Task: estimate the r2SCAN+rVV10 result for Ni2SnSe3 in P-3m1 (remark: the magnetic order is undecided).
Answer: largest local moment 1.10 μ_B, μ_0M_s 0.00 T, magnitude of the spin polarisation P at the Fermi energy 0.00 % and ferromagnetic stabilization energy relative to the lowest competing magnetic order -3 meV per magnetic atom